Computed values

Task: estimate the PBEsol on rescaled r2SCAN geometries result for the bound vacancy–hydrogen pair in tetragonal Ta (P42/mnm) (most stable of the nonequivalent Ta vacancy sites, H neighboring 4 Ta).
Answer: vacancy trapping energy of interstitial hydrogen neglecting zero-point energy (positive when trapping is favorable) 0.23 eV and zero-point-corrected vacancy binding energy E_bind of interstitial H (ZPE from r2SCAN, positive when binding is favorable) 0.29 eV